bare monoclinic ZrO2(001), surface Zr atom (bonded to 6 O, and to S of the adsorbate; 1.1 Å below the adsorbate-free surface's top heavy atom) beside reacted EtSH (split into C2H5S (on Zr) and H (on O)), coverage 0.93 per nm² by PBEsol ΔSCF on r²SCAN+rVV10 geometries (remark: its lab check passed, but had no case like this; the surface is metastable, as it has a lower form; its calibration, in a metal, may not carry over; other products may be lower; less sure for a transition metal in a compound) → Zr 3d5/2 BE (vs. E_vac of the adsorbate-free surface, one-point calibration to experiment) 187.01 eV